A La-on-Hf substitution neighboring a Ga-on-Hf substitution in HfZrO4 (Pc, No. 7) (polar orthorhombic phase, Hf and Zr in alternate (001) planes, charge -1, spin 1/2, about C1 symmetry) was studied in r2SCAN on HSE06 geometries (remark: this charge is never the stable one), where its integrated spin density summed over all Ga sites equals -0.01 electrons, its integrated spin density summed over all Hf sites equals -0.01 electrons, its integrated spin density summed over all La sites equals 0.02 electrons, its integrated spin density summed over all O sites equals 1.00 electrons and its integrated spin density summed over all Zr sites equals -0.01 electrons.
The N self-interstitial neighboring a Sc-on-Ga substitution in GaN (charge +2, spin 1/2, about Cs symmetry) was studied in r2SCAN on HSE06 geometries, where its integrated spin density summed over all Ga sites equals 0.08 electrons, its integrated spin density summed over all N sites equals 0.89 electrons and its integrated spin density summed over all Sc sites equals 0.02 electrons.
Within DD-PBE0 on HSE06 geometries, Mg on Ga's site next to Zn on Ga's site in β-Ga2O3 (C2/m) (charge -1, spin 1/2, on the Ga site with 4 O at a mean 1.84 Å and the Ga site with 6 O at a mean 2.00 Å, about C1 symmetry) is found to have an integrated spin density summed over all Ga sites of -0.01 electrons, an integrated spin density summed over all Mg sites of 0.00 electrons, an integrated spin density summed over all O sites of 1.01 electrons and an integrated spin density summed over all Zn sites of 0.00 electrons.